{"formula": "O vacancy holding two H in amorphous InGaZnO4 (cooled at 3 K/ps)", "case": "site mean", "xc": "DD-PBE0 + transition-state theory with r²SCAN prefactors", "remark": "a learned potential made the glass; not checked against measurements; only 4 of 8 sites gave a value; in r2SCAN it would probably ionise first at some sites", "lg of the lowest-barrier 2 metal–H → metal–H + hydroxyl rate in s⁻¹, 0 charge state, 100 °C": -3.7, "lg of the lowest-barrier 2 metal–H → metal–H + hydroxyl rate in s⁻¹, 0 charge state, 250 °C": 1.0, "lg of the lowest-barrier 2 metal–H → metal–H + hydroxyl rate in s⁻¹, 0 charge state, 400 °C": 3.8}
{"formula": "gallium(III) nitride", "case": "pair made of manganese substituting for gallium and aluminum substituting for gallium, charge 0, spin 2, about Cs symmetry, nucleus: Ga with 4 N at 1.94 to 1.95 Å, 3.2 Å from the atom with the most spin, mean of 2 alike", "xc": "DD-PBE0 on HSE06 geometries", "remark": "the isotropic part lacks core polarization", "⁶⁹Ga isotropic hyperfine coupling [MHz]": 17.2, "dipolar hyperfine coupling T(⁶⁹Ga) (A∥ = A_iso + 2T) [MHz]": 1.29}
{"formula": "Hf on Si's site near the interface of orthorhombic Hf0.5Zr0.5O2(100) on amorphous SiO2", "case": "2.1 Å into the amorphous SiO2 from interface 2, at a site bonded to 4 O", "xc": "HISS", "remark": "one site in one model; a metastable level in HSE06; includes a wider rearrangement of the stack; involves a charge at which the stack's own anions bond to each other; not converged with the cell's size; its depth differs with its charge; the same calculation in HSE06 missed its lab check", "position of the +4/+3 level above the valence-band top of orthorhombic Hf0.5Zr0.5O2 [eV]": 2.22, "position of the +3/+2 level above the valence-band top of orthorhombic Hf0.5Zr0.5O2 [eV]": 1.74, "position of the +2/+1 level above the valence-band top of orthorhombic Hf0.5Zr0.5O2 [eV]": 2.26}
{"formula": "bare Ir(111)", "case": "band of the antisymmetric N-C stretch of CH3 bonded to N (mixed with the rock of CH3 bonded to N; the 3rd highest in wavenumber of 3 such; 3 modes per cell) at the reacting site after the step Ti(NMe2)4 → Ti(NMe2)3* + NMe2*, 1.0 nm² cell", "xc": "rev-vdW-DF2", "remark": "not checked against measurements; the product may have lower forms", "IR band intensity per simulation cell (electric field along the surface normal) [km/mol]": 0.2}
{"formula": "the reaction SiH2Cl2* → SiHCl2* + H* on Si-terminated MnP-type RhSi(011) (axes b < a < c) precovered with 12.6 Si per nm²", "case": "1.58 nm² cell", "xc": "rev-vdW-DF2", "remark": "this method missed its lab check on clean surfaces' barriers; the search may have missed a lower arrangement of the layer", "forward activation barrier from the adsorbed reactant [eV]": 0.45, "activation energy of the reverse reaction from the separately adsorbed products [eV]": 1.20, "ETS relative to the gas-phase reactant [eV]": 0.03}
{"formula": "intermediate of H2SO5-mediated oxidation of the Si–Ge bond of Si(OH)3–GeH3, a cluster model of SiGe, in water", "case": "3 further explicit waters, etchant at 1 mol/L, its parts already together, multistep oxidation; at this point: adduct", "xc": "B3LYP-D4/C-PCM", "length of the Si–Ge bond to the leaving group [Å]": 2.394}
{"formula": "bare monoclinic HfO2(-111)", "case": "Zr atom (in C9H17N2Zr; bonded to 2 N and 5 C, and to 2 O of the surface) of the adsorbed product of the step ZrCp(NMe2)3 → Zr(C5H5)(NMe2)2* + NMe2*, coverage 0.76 per nm²", "xc": "HSE06 ΔSCF on r²SCAN+rVV10 geometries", "remark": "its lab check passed, but had no case like this; its calibration, in a metal, may not carry over; the product may have lower forms; less sure for a transition metal in a compound", "Zr 3d5/2 binding energy (referenced to the vacuum level of the adsorbate-free surface, calibrated to one measured line) [eV]": 186.65}
{"formula": "CH3 adsorbed at Ru(0001) with 3.1 nm⁻² of pre-adsorbed Me-amd", "case": "1.59 nm² cell, Me-amd: N,N'-dimethylacetamidinate", "xc": "rev-vdW-DF2", "Bader charge on the adsorbate (net) [e]": -0.34, "work function change upon adsorption, ΔΦ [eV]": 0.12, "highest unscaled harmonic adsorbate frequency ω_max [1/cm]": 2871}
{"formula": "germanium", "case": "zinc interstitial defect, electrically neutral", "xc": "HSE06 (partly with r²SCAN force constants) + T-matrix", "remark": "not checked against measurements; from a small supercell, whose images affect the defect strongly", "first (lowest) phonon-scattering resonance frequency, from phase shifts, whether sharp or broad [THz]": 1.8}
{"formula": "m-zirconium oxide", "case": "pair made of hafnium substituting for zirconium and carbon substituting for oxygen, charge +1, spin 1/2, on the O site with 3 Zr at a mean 2.09 Å, about C1 symmetry, nucleus: Zr with 7 O at 2.07 to 2.25 Å, 3.06 Å from the atom with the most spin", "xc": "PBEsol on HSE06 geometries", "remark": "the isotropic part is numerically unsure by about 3 MHz; the isotropic part lacks core polarization", "isotropic component of the ⁹¹Zr hyperfine tensor [MHz]": -7.20}
{"formula": "cubic tungsten mononitride", "sg": "No. 221", "case": "vanadium substituting for tungsten", "xc": "r²SCAN", "QTAIM atomic charge q(V) [e]": 1.47, "atomic magnetic moment of vanadium [μ_B]": 0, "trace of the relaxation volume tensor [Å^3]": -3.0, "minimum V-N distance [Å]": 2.02}
{"formula": "otherwise bare ZrN(100) slab with adsorbed ClSiMe3", "case": "coverage 0.73 per nm², reacted: split into SiC3H9 (on Zr) and Cl (on Zr), 1 Si-Cl bond opened", "xc": "rev-vdW-DF2", "remark": "the same calculation in r2SCAN+rVV10 missed its lab check; other products may be lower", "reaction energy for chemisorption from the gas, with reaction at the surface (negative = exothermic) [eV]": -1.74}
{"formula": "gas-phase dissociative ionization e⁻ + IrH(chd) → Ir(chd) + H⁺ + 2 e⁻", "case": "chd: 1,3-cyclohexadiene", "xc": "CCSD(T)//ωB97X-D3(BJ)", "remark": "not checked against measurements; some of this molecule's thresholds have a large triples correction", "thermochemical threshold Eth(0 K) [eV]": 17.36}
{"formula": "amorphous In-Zn-O with In:Zn = 1:2", "case": "O atom (bonded to 4 In at 2.12 to 2.34 Å), pristine structure from quench run 4", "xc": "LAK on r²SCAN geometries", "remark": "such values missed their lab check; a learned potential made the glass", "¹⁷O quadrupole coupling constant (C_Q) [MHz]": 2.43}
{"formula": "vapor-phase exchange reaction of RuF5 with SiH3N(CH3)2 yielding Ru(N(CH3)2)F4 and SiH3F", "xc": "ωB97M-V on a saddle from the learned potential OrbMol-v2", "remark": "not checked against measurements; DFT didn't confirm this saddle", "relative electronic energy of the doublet TS (separated reactants = 0) [kJ/mol]": -90.0}
{"formula": "amorphous InGaZnO_x (In/Ga/Zn molar ratio 1/4/1)", "case": "O atom (bonded to 1 In and 2 Ga; 2.74 Å from the defect) at an O vacancy (charge 0; the missing O was bonded to 3 Ga and 1 Zn; nearest metals Ga at 1.4 Å, Ga at 1.8 Å, Ga at 2.4 Å, Zn at 2.5 Å and Ga at 3.7 Å)", "xc": "LAK on r²SCAN geometries", "remark": "such values missed their lab check; a learned potential made the glass", "¹⁷O quadrupole coupling constant (C_Q) [MHz]": 3.49}